{"formula": "alpha-Al2O3", "sg": "R-3c", "case": "Ge on Al's site next to Hf on Al's site, in its lowest form at each charge", "xc": "HSE", "remark": "not checked against measurements", "relaxation volume of the defect with charge -2, electron chemical potential at the VBM [Å³]": 28.6, "charge-state -2 relaxation volume, Fermi level pinned to the conduction band edge [Å³]": 12.2, "slope of defect formation energy vs. (001) biaxial tensile strain, charge state -2, Fermi level at VBM [meV/%]": -1147, "strain sensitivity of the charged-state formation energy at the VBM, q = -2, uniaxial tensile stress along [100], signed per unit tensile strain [meV/%]": -402}
{"formula": "HfO2", "sg": "Pca21", "case": "Mg on Hf's site next to Y on Hf's site, in its lowest form at each charge", "xc": "r²SCAN", "remark": "not checked against measurements", "relaxation volume of the defect with charge -1, electron chemical potential at the VBM [Å³]": 7.4, "charge-state -1 relaxation volume, Fermi level pinned to the conduction band edge [Å³]": 5.6, "slope of defect formation energy vs. (001) biaxial tensile strain, charge state -1, Fermi level at VBM [meV/%]": -48, "strain sensitivity of the charged-state formation energy at the VBM, q = -1, uniaxial tensile stress along [100], signed per unit tensile strain [meV/%]": 71}
{"formula": "α-quartz SiO2", "sg": "P3221", "case": "Al on Si's site next to F on O's site, in its lowest form at each charge", "xc": "DD-r2SCAN", "remark": "not checked against measurements", "V_rel (q = 0) [Å³]": 8.6, "strain derivative of the formation energy in charge state 0 under tensile biaxial strain in the (001) plane [meV/%]": -37, "rate of change of the formation energy with uniaxial-stress tensile strain along [100], q = 0, lowest value over orientations [meV/%]": -29, "maximum ∂E_form/∂ε over orientations, uniaxial tension along [100] with lateral relaxation, charge state 0 [meV/%]": 0}
{"formula": "2H-AlN", "case": "Hf-on-Al substitution adjacent to a H interstitial, lowest-energy configuration for each charge state", "xc": "r²SCAN", "remark": "not checked against measurements", "V_rel (q = 0) [Å³]": 10.9, "strain derivative of the formation energy in charge state 0 under tensile biaxial strain in the (001) plane [meV/%]": -220, "rate of change of the formation energy with uniaxial-stress tensile strain along [100], q = 0, lowest value over orientations [meV/%]": -89, "maximum ∂E_form/∂ε over orientations, uniaxial tension along [100] with lateral relaxation, charge state 0 [meV/%]": -57}